Calculated properties

| formula | symmetry | method | result |
|---|---|---|---|
| BiInSn2O8 | Immm | r²SCAN | shear modulus μ 79 GPa; elastic modulus (E) 206 GPa |
| Ho5Ir4Si10 | P4/mbm | r²SCAN | E_form -1.0 eV per atom |
| SrY3Si4 | Pmmn | r2SCAN+rVV10 | average energy of a set of vacancies 1.72 eV |
| KSnP | P63mc | r²SCAN | atomic volume 30 Å3/atom |
| Ti6InGa2 | C2/m | r²SCAN | bulk modulus K 114 GPa |
| Ni2RuWRe2O11F | P-1 | r²SCAN | FM stabilisation energy against the most favourable competing order -17 meV per magnetic atom |
| Bi14SnTcAs8S12 | P3m1 | r²SCAN | magnetization M 0.0 μB/atom |
| CdZnSn2O6 | Pmc21 | r²SCAN | computed band gap 1.7 eV |